Calculated properties

[RPBE//r2SCAN+rVV10] amorphous HfO2 with 6.7 F per nm², reaction Hf(CH3)3* + F* + Al(CH3)3(g) → Hf(CH3)4* + AlF(CH3)2(g) at a top Hf atom (originally bonded to 5 F and 1 O), 1.19 nm² cell (remark: not checked against measurements; a state may be metastable; one patch of a glass that a learned potential made; the surface is metastable, as it has a lower form): energy change on ligand uptake = 1.34 eV
[HSE06-D3(BJ)//r2SCAN+rVV10] bare β-Ga2O3(010), reaction Ga* + CH3OH(g) → Ga(OCH3)* + H* (on O) at a top Ga atom (originally bonded to 3 O), 1.37 nm² cell (remark: not checked against measurements; the surface is metastable, as it has a lower form): energy change on ligand uptake = -2.82 eV